DFT results

We ran r2SCAN+rVV10 on TlGa2AsSe6 in P1 (remark: without LO-TO splitting) and found that its highest Γ-point phonon frequency is 294 cm-1.

We ran r2SCAN, averaged at 300 K on Cd1 Hg1 I4 in Pban and found that its average hole effective mass is 1.16 mₑ.

When Cu2O2S in I-4 is calculated with r²SCAN, the r2SCAN electronic dielectric constant is 5.55.

We ran phonons alone in r2SCAN, at 300 K on SrPtSb in I41md and found that its mean free path of conduction electrons at room temperature with the r2SCAN meta-GGA is 6.5 nm.

We ran r²SCAN on Ga2 H2 Sb1 Sr1 in P1 (ISPIN = 1) and found that its density is 4.65 g cm⁻³ and its atomization energy per atom is 2.89 eV atom⁻¹.

When La2 Th1 in P6_3mc is calculated with linear response in PBEsol, the electron-phonon mass enhancement parameter λ is 1.16.

We ran r2SCAN+rVV10 on Br2 H1 Lu2 in R-3m and found that its transparency bandwidth above the lowest plasmon energy is 0.77 eV, its width of the energy window where the principal components of Re ε differ in sign is 0.27 eV, its C* is 7, its lightness index L* is 61, its color coordinate a* is -1 and its CIELAB b* is -7.

We ran a learned potential, on a structure that the potential relaxed and DFT didn't on Na1 Ni2 O4 Zn1 in R-3m and found that its MLIP-relaxed volume (no DFT relaxation) is 9.57 Å3/atom, its ΔE_f with both energy and relaxation from an ML potential instead of DFT is -1.394 eV atom⁻¹ and its energy relative to competing phases from a machine-learning potential, on a geometry optimized with the potential but not with DFT is 66 meV per atom.

When Li2PtSb in F-43m (wavelength: 633, thickness: 10) is calculated with PBEsol, the lowest principal plasma energy is 6.11 eV, the ratio of the second-largest to the largest principal plasma energy is 1, the transparency bandwidth above the lowest plasmon energy is 0.00 eV, the reflectivity at 633 nm is 25 %, the quasi-static Q_LSPR (−ε_1/ε_2) at 633 nm is 0.16 and the lightness index L* is 51.

We ran r²SCAN on KNaRh2O4 in P2/m and found that its total magnetic moment per atom is 0.00 μB/atom.

When Mo2 O8 Sc1 Tl1 in P-3m1 is calculated with r2SCAN+rVV10, the shear modulus of elasticity is 19.7 GPa and the E-modulus is 51.4 GPa.

When Cr1 F2 O2 in P-42_1m is calculated with the Bethe-Salpeter equation (on r2SCAN's bands), the lowest singlet exciton binding energy from the Bethe–Salpeter equation is 3.963 eV, the energy of the first bright exciton relative to the lowest singlet exciton is 981 meV, the total oscillator strength of the first bright excitonic transition is 0.12 per nm³ and the singlet–triplet energy gap ΔE_ST is 722.3 meV.

When NaLi2BrCl2 in Cmc21 is calculated with HSE06, the calculated smallest direct gap is 6.21 eV.

When fluorite-type SrCl2 is calculated with r2SCAN+rVV10, the formation energy from the elements is -2.92 eV atom⁻¹. When it is measured, the formation enthalpy is -2.864 eV/atom (cubic, 298 K).

When Ba3 Ca1 F8 in Pm-3m is calculated with HSE06, the calculated smallest direct gap is 8.11 eV.

When Ba1 Ge1 O5 Sr2 in I4/mcm (temperature: 300) is calculated with Boltzmann equation in PET-MAD, on a structure that the potential relaxed and DFT didn't, the MLIP-BTE ⟨κ_lat⟩ at room temperature is 2.22 W/m-K, the maximum directional lattice thermal conductivity κ_lat at room temperature (BTE with MLIP force constants) is 2.27 W/m-K, the lattice thermal conductivity along the least conductive direction at room temperature (BTE, machine-learned potential) is 2.19 W/m-K, the ratio of κ_L along the most conductive direction to that along the least conductive at room temperature (Boltzmann transport, ML interatomic potential) is 1.04, the average isotopically pure lattice thermal conductivity at room temperature (BTE, machine-learning potential) is 2.23 W/m-K and the MLIP-predicted mean relative line width of the phonon modes at room temperature from the Peierls-Boltzmann equation is 3.2 %.

We ran r²SCAN on Hg1 In1 Sr1 in P6_3/mmc and found that its average volume per atom is 29.1 Å3/atom.

We ran r²SCAN on N1 Na1 O3 in Cc and found that its energy above the convex hull of competing phases is 28 meV per atom.

We ran r2SCAN+rVV10 on As1 H2 K1 in C2 and found that its mean refractive index change per unit pressure is 47.46 10⁻³ per GPa, its largest stress-optical coefficient is 40.81 per TPa, its maximum acousto-optic figure of merit M_2 for longitudinal waves is 105.87 10⁻¹⁵ s³/kg and its max. Brillouin FOM (n⁷p²/ρv) is 762 10⁻⁹ m² s/kg.

We ran r²SCAN on Ca2 O6 Pd1 Ti1 in C2/m and found that its calculated VBM–CBM gap is 1.49 eV.

We ran r²SCAN on CaCu5-type LaNi5 in P6/mmm and found that its highest Γ-point phonon frequency without LO–TO splitting is 284 cm-1, its wavenumber of the softest optical phonon is 77 cm-1 and its in-phase vibration frequency of La and its periodic replicas is 103 cm-1.

We ran r²SCAN on Hg1 Mg2 in P4/nmm and found that its density is 6.31 g cm⁻³, its energy above the convex hull of competing phases is 56 meV per atom, its atomization energy per atom is 1.46 eV atom⁻¹ and its Fermi-level density of states is 0.41 per eV per atom.

When Te1 Zr3 in Pm-3m is calculated with r²SCAN, the density is 7.61 g cm⁻³, the energy above the convex hull of competing phases is 198 meV per atom, the atomization energy per atom is 5.21 eV atom⁻¹ and the Fermi-level density of states is 1.12 per eV per atom.

We ran r²SCAN on rock-salt CaTe in Fm-3m and found that its m_e* is 0.37 mₑ.